Within DFT (r2SCAN), Ce₃Hf₂ZrP₆ in C2/m is found to have a Ce-site μ_spin magnitude (incl. SOC) of 0.79 μ_B and a total spin magnetic moment with spin-orbit coupling of 2.62 μB per formula unit.
K₂ThIrO₆ in Fm3̄m was studied in DFT (r2SCAN), where its Ir-site μ_spin magnitude (incl. SOC) equals 1.03 μ_B and its O-site μ_spin magnitude (incl. SOC) equals 0.14 μ_B.